DFT results

At the r²SCAN level, gallium arsenide (F-43m) ((111)[11-2] shear loading, all other σij = 0) shows a volume strain εV under 21% applied shear strain of -0.8 %, a volume strain εV under 24.5% applied shear strain of -1.1 %, a volume strain εV under 28% applied shear strain of -1.6 %, a volume strain εV under 31.5% applied shear strain of -2.3 %, a volume strain εV under 35% applied shear strain of -2.9 % and a volume strain εV under 38.5% applied shear strain of -3.7 %. According to r²SCAN, nickel monosilicide (Pnma) (MnP structure with b < a < c, under uniaxial tensile stress in the [101] direction) (remark: past the peak, where the crystal may have given way) has a ΔV/V0 at 4.1% tensile strain of 1.2 %. According to r²SCAN, AlN (P63mc) (wurtzite structure, in shear on (10-10) along [0001], other stresses relaxed) (remark: past the first instability in r2SCAN) has a volume strain εV under 28% applied shear strain of -1.4 %, a volume strain εV under 31.5% applied shear strain of -2.4 %, a volume strain εV under 32.4% applied shear strain of -2.7 % and a volume strain εV under 33.2% applied shear strain of -3.5 %. According to r²SCAN, silicon (Fd-3m) ([210] tensile deformation with full transverse and shear relaxation) has a ΔV/V0 at 1% tensile strain of 0.5 %, a ΔV/V0 at 2.5% tensile strain of 1.4 %, a ΔV/V0 at 5% tensile strain of 2.7 %, a ΔV/V0 at 7.5% tensile strain of 4.1 %, a ΔV/V0 at 10% tensile strain of 5.5 % and a ΔV/V0 at 12.5% tensile strain of 6.7 %. According to r²SCAN, Au (Fm-3m) (in shear on (001) along [110], other stresses relaxed) has a volume strain εV under 1.4% applied shear strain of 0.0 %, a volume strain εV under 3.5% applied shear strain of 0.1 % and a volume strain εV under 7% applied shear strain of 0.4 %. At the r²SCAN level, titanium nitride (Fm-3m) (constant hydrostatic P = −2 GPa, tension ∥ [100], other σij relaxed, σ and ε referenced to the state under P alone) (remark: past the first instability in r2SCAN) shows a ΔV/V0 at 10% tensile strain of 6.8 %, a ΔV/V0 at 12.5% tensile strain of 8.5 %, a ΔV/V0 at 15% tensile strain of 10.2 % and a ΔV/V0 at 17.5% tensile strain of 11.8 %. According to r²SCAN, indium phosphide (F-43m) ((111)[-1-12] shear loading, all other σij = 0) (remark: past the first instability in r2SCAN) has a volume strain εV under 31.5% applied shear strain of -1.7 %, a volume strain εV under 35% applied shear strain of -1.9 %, a volume strain εV under 36.8% applied shear strain of -2.1 % and a volume strain εV under 38.5% applied shear strain of -2.2 %. At the r²SCAN level, Mo (Im-3m) (under a constant hydrostatic pressure of 4 GPa, in tension along [111], other stresses relaxed, stress and strain counted from the hydrostatic state) shows a ΔV/V0 at 1% tensile strain of 0.3 %, a ΔV/V0 at 2.5% tensile strain of 0.9 %, a ΔV/V0 at 5% tensile strain of 1.7 %, a ΔV/V0 at 7.5% tensile strain of 2.6 %, a ΔV/V0 at 10% tensile strain of 3.5 % and a ΔV/V0 at 12.5% tensile strain of 4.3 %. At the r²SCAN level, ruthenium (P6_3/mmc) ([0001] tensile deformation with full transverse and shear relaxation) shows a ΔV/V0 at 1% tensile strain of 0.5 %, a ΔV/V0 at 2.5% tensile strain of 1.4 % and a ΔV/V0 at 5% tensile strain of 2.9 %. At the r²SCAN level, gallium nitride (P6_3mc) (hexagonal wurtzite, compressive loading parallel to [10-10], cell otherwise free to deform) shows a (V − V0)/V0 at 0.8% strain in compression of -0.4 %, a (V − V0)/V0 at 2% strain in compression of -1.0 %, a (V − V0)/V0 at 4% strain in compression of -2.0 %, a (V − V0)/V0 at 6% strain in compression of -3.0 %, a (V − V0)/V0 at 8% strain in compression of -4.0 % and a (V − V0)/V0 at 10% strain in compression of -5.0 %. According to r²SCAN, silica (P3_121) (α-quartz type, relaxed shear deformation along [2-1-10] on (01-11)) (remark: the indices depend on the axes' setting, which may be turned 180° about c from the usual one) has a volume strain εV under 1.4% applied shear strain of 0.0 %, a volume strain εV under 3.5% applied shear strain of 0.0 %, a volume strain εV under 7% applied shear strain of -0.1 %, a volume strain εV under 10.5% applied shear strain of -0.5 %, a volume strain εV under 14% applied shear strain of -1.2 % and a volume strain εV under 17.5% applied shear strain of -2.2 %. At the r²SCAN level, nickel monoaluminide (Pm-3m) (one-dimensional strain normal to (111), laterally clamped) (remark: past the first instability in r2SCAN) shows a ΔV/V0 at 33% tensile strain of 33.0 % and a ΔV/V0 at 36% tensile strain of 36.0 %. At the r²SCAN level, tungsten (Im-3m) (constant hydrostatic P = 4 GPa, tension ∥ [100], other σij relaxed, σ and ε referenced to the state under P alone) shows a ΔV/V0 at 15% tensile strain of 5.0 %, a ΔV/V0 at 17.5% tensile strain of 5.3 % and a ΔV/V0 at 20% tensile strain of 5.2 %. According to r²SCAN, carbon (Fd-3m) ((111)[11-2] shear loading, all other σij = 0) has a volume strain εV under 21% applied shear strain of 1.1 %, a volume strain εV under 24.5% applied shear strain of 1.4 %, a volume strain εV under 28% applied shear strain of 1.7 %, a volume strain εV under 31.5% applied shear strain of 2.2 % and a volume strain εV under 33.2% applied shear strain of 2.5 %. According to r²SCAN, cobalt disilicide (Fm-3m) (CaF2 prototype, tensile axis ∥ [100], all other σij = 0) (remark: run without spin, though a magnetic state lies lower at the highest stress; past the first instability in r2SCAN) has a ΔV/V0 at 45% tensile strain of 19.5 %, a ΔV/V0 at 47.5% tensile strain of 21.0 %, a ΔV/V0 at 50% tensile strain of 22.6 %, a ΔV/V0 at 52.5% tensile strain of 24.2 %, a ΔV/V0 at 55% tensile strain of 25.9 % and a ΔV/V0 at 57.5% tensile strain of 27.6 %. At the r²SCAN level, MoSi2 (I4/mmm) (C11b structure, in biaxial tension in (100), equal strains in the plane, free along its normal) (remark: past the first instability in r2SCAN) shows a ΔV/V0 at 10% biaxial strain of 15.6 %, a ΔV/V0 at 12% biaxial strain of 18.2 %, a ΔV/V0 at 13% biaxial strain of 19.2 %, a ΔV/V0 at 13.5% biaxial strain of 19.8 % and a ΔV/V0 at 14% biaxial strain of 19.9 %.